Simulation summary

We ran r²SCAN+rVV10 on a (230)-oriented MgAl2SiP4 surface [Pmc21] and found that its surface energy σ is 1.08 J m-2.
When TlCu3S2 [P-3m1] is calculated with r2SCAN, the V/N is 23.1 Å^3/atom.
We ran r2SCAN on HfZrAl5Si [Imm2] and found that its net spin moment is 0.00 μB per atom.
When PdPtBe4 [F222] is calculated with r2SCAN, the E_f is -0.54 eV/atom.
We ran r2SCAN on a (221)-oriented cubic perovskite BaRuO3 surface [Pm-3m] and found that its surface energy σ is 1.24 J m-2.
We ran r2SCAN on ε1-Cu3Ge [Pmmn] and found that its V/N is 12.3 Å^3/atom.
When a (110)-oriented CdBe3Se4 surface [I-42m] is calculated with r2SCAN, the surface energy σ is 0.45 J m-2.
When a (11-22)-oriented ZrNb3O6 surface [P6322] is calculated with r2SCAN, the surface energy σ is 1.47 J m-2.